DFT results

aluminum, (001) biaxial strain, ε = -1%
functional: DFT-PBE
remark: doubtful
energy relative to the unstrained cell: 2.387 meV/atom

smithsonite (zinc carbonate) [R-3c, no. 167], under biaxial strain of +3% in the (10-10) plane, other dimensions fixed
functional: DFT-PBEsol
electron effective mass: 0.66 electron masses